Computed values

Mo (space group Im-3m), Bi on Mo's site at the 1/2⟨111⟩ screw dislocation, Burgers vector 1/2⟨111⟩, line along ⟨111⟩, one defect per 8.1 Å of line; RPBE on PBEsol geometries (remark: the same calculation in r2SCAN missed its lab check in other metals); binding energy to the dislocation (positive = attractive) 0.84 eV
interstitial O in amorphous Ga-Zn oxide (Ga:Zn = 1:1), at a site where it rests at charge 0 as a peroxide ion, with O bonded to Ga at 1.88 Å, Zn at 1.99 Å, and O bonded to Zn at 1.98 Å, Zn at 1.98 Å, Fermi level at the conduction band minimum, against ½O2; r²SCAN (remark: a learned potential made the glass; not checked against measurements, and a related check on crystals missed; one site in one model); formation energy in charge state 0 0.84 eV; formation energy in charge state -2 -0.72 eV
monoclinic hafnium oxide (space group P21/c, No. 14), N interstitial, total magnetic moment 0 μB for q = -1 and 1 μB for q = -2; DD-r2SCAN (remark: one charge is never the lowest (negative U)); total mass-weighted distortion ΔQ (-1/-2) 6.27 amu^½ Å; largest shift in atomic position between the relaxed -1 and -2 charge states 0.76 Å
reactant complex of the gas-phase reaction MoCp2 + SiH3OH → MoH(OSiH3)Cp2, triplet; second reactant: a molecular model of a lone silanol, in its smallest model; surface modeled: silica; PW6B95-D3(BJ)//ωB97X-D3(BJ) (remark: not checked against measurements); relative enthalpy ΔH at 298 K (isolated reactants taken as zero) -26.8 kJ/mol
amorphous Ga-Zn-O with Ga:Zn = 2:1, O atom (bonded to 2 Ga and 1 Zn; 3.07 Å from the defect) at interstitial H (charge -1; as a hydroxyl; nearest metals Zn at 2.6 Å, Zn at 2.6 Å, Zn at 2.6 Å, Zn at 2.7 Å and Zn at 2.7 Å); r²SCAN (remark: not checked against measurements; a learned potential made the glass; metals trap two of the electrons, and in HSE06 such forms are almost never as stable as charge +1; includes a lasting rearrangement of the glass; without the cell's charged background, about 0.2 eV higher per unit of positive charge; with the core hole its sign may differ); initial-state O 1s core-level shift (CLS) from the mean O binding energy in the defect-free film -0.20 eV; initial-state ΔBE(O 1s) vs. the same atom without the defect -0.44 eV
gas-phase dissociative ionization e⁻ + isoprene → CH2CHCCH2⁺ + CH3 + 2 e⁻, parent molecule: 2-methyl-1,3-butadiene; B2GP-PLYP-D3(BJ)//ωB97X-D3(BJ) (remark: this method's mean absolute error is over its lab check's limit); reaction threshold energy from thermochemistry at 0 K 11.21 eV
dissociation of adsorbed Mo(PF3)6 into adsorbed Mo(PF3)5 and PF3 on the Si-terminated (112) surface of tetragonal MoSi2; optB88-vdW//rev-vdW-DF2 (remark: this method puts whole depositions too far uphill); ΔrE for separately adsorbed species -0.24 eV
Si4O5N2 (amorphous), one HF molecule; r2SCAN+rVV10 (remark: not checked against measurements; a learned potential made the glass; for the intact gas, which may also react with the glass; in some cells the gas reacts beyond the saddle, or one of the path's saddles is unconfirmed, so the barrier may be too low, or the top is approximate, as no saddle converged); energy barrier for permeation from the gas phase to the highest saddle point on the most favourable path through the glass, median across 5 simulation cells 0.45 eV; E_perm incl. ZPE (top of easiest path through the glass vs. free gas, median of 5 cells) 0.54 eV; median percolation barrier for diffusion through 5 glass cells, each measured from its deepest site 1.04 eV; migration energy Em including zero-point energy (highest point of the easiest path across the glass, relative to the most stable site, 5-cell median) 1.06 eV